| Crystal | Space group | Case | Theory | Remark | Result |
|---|---|---|---|---|---|
| monoclinic zirconium(IV) oxide | P2_1/c, #14 | Ta–La complex (Ta_Zr–La_Zr), charge -1, spin 1/2, about C1 symmetry, nucleus: Zr with 7 O at 2.05 to 2.27 Å, 3.41 Å from the atom with the most spin | DD-PBE0 on HSE06 geometries | - | Voronoi spin population of the atom 0.013 electrons |
| AlI3* → AlI2* + I* on Al/Ni-terminated NiAl(110) with 3.0 EtCp/nm² preadsorbed | - | slab cell with a surface area of 1.64 nm² | RPBE//rev-vdW-DF2 | an adsorbed state may be short-lived; it may split as it lands; the saddle has no imaginary mode on a rigid slab | forward barrier Ea,fwd, referenced to the adsorbed reactant 2.00 eV |
| zincblende Si0.5Ge0.5 | - | interstitial Zn (Zn_i), an ordered alloy, charge +1, spin 1/2, about Td symmetry, nucleus: Ge with 4 Si at 2.40 to 2.41 Å, 4.9 Å from the atom with the most spin, mean of 4 alike | r²SCAN on HSE06 geometries | the isotropic part lacks core polarization | ⁷³Ge Fermi contact hyperfine interaction -28.0 MHz; ⁷³Ge axial hyperfine parameter b (defined by A∥ = a + 2b) -2.00 MHz |
| titanium-doped Hf0.75Zr0.25O2 in the polar Pca2_1 phase, Ti on 6.25% of cation sites | - | fully relaxed, one Hf23Zr7Ti2O64 SQS, lowest unconstrained polarization switching pathway found for 32 f.u. | r²SCAN | not checked against measurements | transition-state energy for polarization switching, relative to the initial polar state 61.3 meV per formula unit |
| OsAl | Pm-3m | Sn migration by the vacancy mechanism, on Al's site, paired with a vacancy of Al | r²SCAN | - | net Bader charge of the Sn atom in the transition state 0.83 e; magnetic moment of Sn at the transition state 0 μ_B; relaxation volume at the saddle point 8.1 Å^3; minimum Sn-Os distance at the transition state 2.63 angstrom; minimum Sn-Al distance at the transition state 3.02 angstrom |
| SiHCl3* → SiCl3* + H* on Si-terminated C54-TiSi2(111) with preadsorbed CH3 at 8.8 nm⁻² | - | slab cell with a surface area of 1.36 nm² | harmonic transition-state theory on optB88-vdW//rev-vdW-DF2 | the same calculation in rev-vdW-DF2 missed its lab check on clean surfaces' barriers; the barrier may be too high, as the path starts above the reactants' lowest state; the surface itself rearranges; the layer rearranges into a higher form than its reference, and a lower one may exist; may include a further rebuilding of the surface; a lower path, on which other bonds change too, may exist; the barrier may be too low, as DFT didn't follow the whole path; may be too fast, as any rise to the separated fragments isn't counted | log10 of the unblocked reaction probability per gas-surface encounter at 300 °C (no blocking by the layer) -12.9 |
| free-standing ZrO2 slab (parent phase: monoclinic P21/c, orientation: (001), cation layers: 6) | - | Y-doped on Zr sites in a 2×1 cell, 2 Y and 1 O vacancy per 54 Å² cell, bare, dopants in the middle layers | PBEsol on r²SCAN+rVV10 geometries | not checked against measurements; the doped film is only metastable | solution energy relative to bixbyite Y2O3 and monoclinic ZrO2 0.430 eV per Y; vacuum-level step change abs(ΔE_vac(doped) − ΔE_vac(undoped)) 0.05 eV |
| θ-Al2O3 | C2/m | Fe on Al's site next to a vacancy of Al, in the lowest form on its migration path | HSE06 | a rival form or path lies close; the supercell may bias an open shell's anisotropy; not checked against measurements | minimum principal component of the elastic dipole tensor, charge state -3, Fermi level at the valence band maximum (positive for expansion) -5.0 eV; intermediate principal component of the defect elastic dipole in charge state -3, Fermi energy at the valence-band maximum, positive for a defect that expands the host 10.7 eV; P1 in the -3 charge state for EF = Ev (elastic dipole principal values ordered P1 ≥ P2 ≥ P3, positive for dilatation of the crystal) 17.5 eV |